Calculated properties

## cubic Sc2O3 (Ia-3), interstitial Pt, in the lowest form on its migration path
HSE results
remark: a rival form or path lies close; not checked against measurements
min eig(Pij), elastic dipole tensor, q = +2, EF − E_VBM = 0 (positive for expansion): 6.7 eV
P2 (principal elastic dipole components ordered P1 ≤ P2 ≤ P3, positive = expansive), q = +2, EF = E_VBM: 12.5 eV
largest principal value of the elastic dipole tensor in charge state +2 with the Fermi level at the VBM (positive for lattice expansion): 30.4 eV

## Ge(100)-2×1 with the dangling bond of every dimer atom saturated by one H, etch step (*Ge)2(*GeH)Ge• + CHF3(g) → (*Ge)2(*GeH)GeF + CHF2(g) (the dangling bond taking F from CHF3), 1.28 nm² cell
HSE06-D3(BJ)//r²SCAN+rVV10 with a ωB97M-V cluster correction results
remark: r2SCAN+rVV10 missed its lab check on barriers; semilocal DFT tends to lower or remove radicals' barriers
activation energy Ea with respect to the adsorbed reactant state: 1.88 eV
transition-state energy minus the sum of the isolated reactant energies: 1.70 eV
E(TS) − E(adsorbed products): 1.17 eV
overall activation barrier including desorption (largest uphill energy difference from any state to a later one): 1.88 eV